Simulation summary

Within r2SCAN+rVV10, the etch step (*O)2SiF2 + COF2(g) → (*O)SiF3 + *OCOF (COF2 breaking the Si-O back bond; once the site has reacted with 1 HF) on noncrystalline SiO2 surface with 4.1 OH per 100 Å² (at the Si that starts bonded to F at 1.57, F at 1.58, O at 1.59 and O at 1.61 Å, whose 1.61 Å bond breaks, 1.45 nm² cell) (remark: one patch of a glass that a learned potential made; one site of one small amorphous model; the surface is metastable, as it has a lower form; charges from the smooth valence density) is found to have an AIM atomic charge of the reacting Si at the TS geometry of 3.28 e, an AIM atomic charge of the reacting O at the TS geometry of -1.41 e, an AIM atomic charge of the reacting C at the TS geometry of 2.26 e and an AIM atomic charge of the reacting F at the TS geometry of -0.66 e. The reaction [C4H11N]* + MoCl5 → [C4H11N]·MoCl5 at a full inhibitor layer of butylamine (bound by BuNH2 → C4H11N*; 1.7 per nm²), less one molecule per cell, on a-Si3N4 with 4.3 NH2/nm² and 4.3 NH/nm² (1.16 nm² cell) was studied in r2SCAN+rVV10 (remark: one patch of a glass that a learned potential made; the slab has a lower form), where its QTAIM charge of the reacting Si atom at the transition state equals 3.09 e, its QTAIM charge of the reacting N atom at the transition state equals -1.28 e and its QTAIM charge of the reacting Mo atom at the transition state equals 2.00 e.